First-principles data

Within PBE0-D3(BJ), the gas-phase reaction MgCl(OiPr) → MgCl + OiPr is found to have a Mg-L bond length in the reactant (L = leaving ligand, bound through O) of 1.752 Å, a summed Wiberg-Mayer bond order to the departing ligand of 0.31, an inverse compliance constant of the breaking bond of 361 N/m, a Bader charge of the leaving ligand in the reactant of -0.88 e and an electronic dissociation energy to frozen fragments of 383 kJ mol⁻¹.

Within PBE0-D3(BJ), the gas-phase reaction MgCp(OMe) → MgCp + OMe is found to have a Mg-L bond length in the reactant (L = leaving ligand, bound through O) of 1.764 Å, a summed Wiberg-Mayer bond order to the departing ligand of 0.33, an inverse compliance constant of the breaking bond of 350 N/m, a Bader charge of the leaving ligand in the reactant of -0.89 e and an electronic dissociation energy to frozen fragments of 385 kJ mol⁻¹.